| formula | symmetry | case | method | mean electron effective mass [m_e] |
|---|---|---|---|---|
| ferruccite (sodium fluoborate) | - | - | LDA | 0.61 |
| PbCdSSe | R3m | - | vdW-DF-C09 | 0.21 |
| SnSiO4 | P-3m1 | - | BLYP | 0.44 |
| Mg4 O7 Zn3 | R3m, rhombohedral | 2 GPa | PBE | 0.32 |